Calculated properties

[PBEsol] NaRaAl4O6N [P6_3mc, #186]: density = 4.73 g/cm^3
[r²SCAN] SrPtSi [P2_13, #198]: density = 7.49 g/cm^3, energy relative to the most stable decomposition products = -153 meV/atom, energy of cohesion = 5.14 eV atom⁻¹, density of states at the Fermi level = 0.18 per eV per atom
[r²SCAN+rVV10] BaPb3 [Pm-3m, #221]: density = 9.70 g/cm^3, energy relative to the most stable decomposition products = 23 meV/atom, energy of cohesion = 3.36 eV atom⁻¹, density of states at the Fermi level = 0.20 per eV per atom; vs observed: BaPb3 (Mg3In type, R-3m): density = 9.62 g/cm³ (single crystal, X-ray density, single-crystal X-ray diffraction)
[PBE] YScAg2 [Fm-3m, #225]: density = 6.50 g/cm^3, energy of cohesion = 3.64 eV atom⁻¹, density of states at the Fermi level = 0.74 per eV per atom
[PBE] NaCl-type SnAs: density = 6.58 g/cm^3, energy relative to the most stable decomposition products = 10 meV/atom, energy of cohesion = 3.13 eV atom⁻¹, density of states at the Fermi level = 0.33 per eV per atom
[r²SCAN] Na2(BH4)(NH2) [Pmma]: density = 1.27 g/cm^3, energy relative to the most stable decomposition products = 31 meV/atom, energy of cohesion = 3.10 eV atom⁻¹
[r²SCAN] YOF [P-43m, #215]: density = 5.18 g/cm^3, energy relative to the most stable decomposition products = 24 meV/atom, energy of cohesion = 6.80 eV atom⁻¹; vs observed: YOF (phase not stated): density = 5.18 g/cm³
[r²SCAN] KNaCa2H6 [Pmc21]: density = 1.52 g/cm^3, energy relative to the most stable decomposition products = 73 meV/atom, energy of cohesion = 2.46 eV atom⁻¹
[r²SCAN] GdRu3Si2 [P6/mmm, #191]: density = 8.88 g/cm^3, energy relative to the most stable decomposition products = 104 meV/atom, energy of cohesion = 6.06 eV atom⁻¹, density of states at the Fermi level = 0.58 per eV per atom
[PBE] CsCl-type OsSi: density = 14.00 g/cm^3, energy of cohesion = 6.81 eV atom⁻¹, density of states at the Fermi level = 0.15 per eV per atom; vs observed: density = 13.98 g/cm³ (CsCl type)
[r²SCAN] RuSb [Pnma]: density = 10.00 g/cm^3, energy relative to the most stable decomposition products = 65 meV/atom, energy of cohesion = 4.57 eV atom⁻¹, density of states at the Fermi level = 0.94 per eV per atom
[r²SCAN+rVV10] Ba2ZnTeO6 [Fm-3m]: density = 7.00 g/cm^3, energy relative to the most stable decomposition products = -59 meV/atom, energy of cohesion = 4.87 eV atom⁻¹